Simulation summary

KBeInCl<sub>4</sub> in P2<sub>1</sub>/m by r2SCAN+rVV10 -> electron effective mass along b 1.7 m_e, conduction-band effective mass along the [101] axis 2.7 m_e, electron effective mass along a direction 21° from [100] 8.5 m_e
Hf3Mo2Au in P4/mmm by r²SCAN -> hafnium 5d occupation number per atom 3.0, Hf 5d-band center vs. E<sub>F</sub> (occupied states) -1.91 eV, molybdenum 4d occupation number per atom 5.4, Mo 4d-band center vs. E<sub>F</sub> (occupied states) -1.54 eV, gold 5d occupation number per atom 9.5, Au 5d-band center vs. E<sub>F</sub> (occupied states) -5.51 eV
Bi<sub>3</sub>IrS<sub>6</sub> in P2<sub>1</sub>/m by r2SCAN+rVV10 -> calculated slope of the minimum direct gap vs. ln(V/V<sub>0</sub>) 1.10 eV, bulk modulus 38.3 GPa
Nb<sub>3</sub>GeC in Cmcm by r²SCAN -> 4d-projected local density of states at the Fermi level per eV per niobium atom 0.64, 4s-projected local density of states at the Fermi level per eV per germanium atom 0.010, 4p-projected local density of states at the Fermi level per eV per germanium atom 0.12, 2p-projected local density of states at the Fermi level per eV per carbon atom 0.11
C<sub>18</sub>H<sub>24</sub>CuN<sub>6</sub>O<sub>10</sub> in P-1 by r2SCAN+rVV10 -> carbon 2p occupation number per atom 2.6, occupied C 2p band center relative to the valence band maximum -5.25 eV, oxygen 2p occupation number per atom 4.9, occupied O 2p band center relative to the valence band maximum -3.83 eV
CaGeF in R-3m by r²SCAN -> bulk modulus B 67 GPa
Ti<sub>4</sub>O in Pmmm by r²SCAN -> 3d-projected local density of states at the Fermi level per eV per titanium atom 0.75, 2p-projected local density of states at the Fermi level per eV per oxygen atom 0.037
SrCa<sub>2</sub>As<sub>2</sub> in P-3m1 by r2SCAN+rVV10 shifted to the HSE06 gap -> RI at 589 nm (polarization ⊥ c) 2.99, refractive index along the c axis at 589 nm 3.08
EuSnSbO<sub>6</sub> in P312 by r²SCAN -> ab-plane hole mass 5.3 m_e, m<sub>h</sub>* (∥ c) 4.6 m_e
CsNaHfO<sub>3</sub> in Cmcm by r²SCAN -> energy separation ΔE to the next valence band 0.05 eV
MgInUCl<sub>6</sub> in P-31c by r2SCAN+U shifted to the HSE06 gap -> RI at 589 nm (polarization ⊥ c) 1.87, refractive index along the c axis at 589 nm 1.85
ThSe<sub>3</sub> in P2<sub>1</sub>/m by r2SCAN+rVV10 -> K/G 1.91, longitudinal sound velocity 2.84 km/s, transverse sound velocity 1.58 km/s, v<sub>m</sub> 1.76 km/s, Debye temperature T<sub>D</sub> 170 K, κ<sub>L</sub>,min 0.35 W/mK
FeCoRh<sub>4</sub> in P4/mmm by r²SCAN -> 3d-projected local density of states at the Fermi level per eV per iron atom 0.55, 3d-projected local density of states at the Fermi level per eV per cobalt atom 0.87, 4d-projected local density of states at the Fermi level per eV per rhodium atom 1.22
Y<sub>4</sub>Al<sub>2</sub>O in I4/mmm by r²SCAN -> EFG V<sub>zz</sub> (Al) -0.61 ×10²¹ V/m², quadrupole asymmetry parameter for aluminum 0.00, abs(C<sub>Q</sub>) for Al 2.17 MHz, highest nuclear quadrupole resonance frequency of aluminum 0.650 MHz, EFG V<sub>zz</sub> (O) 4.47 ×10²¹ V/m², quadrupole asymmetry parameter for oxygen 0.00
Ta2V4W5 in P-1 by r²SCAN -> interband part of Im ε(ω) at a photon energy of 3 eV 19, interband part of Im ε(ω) at a photon energy of 5 eV 19
Hf2TiAuN in P4/mmm by r²SCAN -> nearest-neighbour Ti–N distance 2.05 Å, nearest-neighbour Hf–N distance 2.21 Å, nearest-neighbour Hf–Au distance 3.01 Å
Hf<sub>2</sub>Ni<sub>3</sub>Sn<sub>2</sub> in R3m by r²SCAN -> 5d-projected local density of states at the Fermi level per eV per hafnium atom 0.51, 3d-projected local density of states at the Fermi level per eV per nickel atom 0.42, 5s-projected local density of states at the Fermi level per eV per tin atom 0.009, 5p-projected local density of states at the Fermi level per eV per tin atom 0.16
Fe<sub>3</sub>Co<sub>4</sub> in R-3m by r²SCAN -> real dielectric function ε<sub>1</sub>(633 nm) 0.68, Im(ε) at 633 nm 15
Cu(HSO<sub>4</sub>)<sub>2</sub> in P2<sub>1</sub>/c by r2SCAN+U -> Cu local moment 0.78 μ_B
Ac<sub>4</sub>TiO<sub>4</sub>Se<sub>4</sub> in C2/m by r²SCAN -> energy separation ΔE to the next valence band 0.11 eV
inverse spinel NiGa<sub>2</sub>O<sub>4</sub> in Imma by r2SCAN+U -> θ<sub>CW</sub> -33 K
SnPo in R3m by r2SCAN+rVV10 -> volume 34.3 Å³/atom
Bi<sub>2</sub>MoSbO<sub>8</sub> in Cmmm by r2SCAN+U -> bulk modulus B 156 GPa
CuAuSb3 in P-6c2 by r²SCAN -> unscreened plasma energy of the conduction electrons 5.88 eV, minimum unscreened plasma energy over polarizations 5.71 eV, lowest plasmon frequency 15.29 eV, localized surface plasmon resonance quality factor −ε<sub>1</sub>/ε<sub>2</sub> at 633 nm 1.2, percentage of solar radiation absorbed by an opaque slab 22 %, visible light transmittance of a 10 nm film 21 %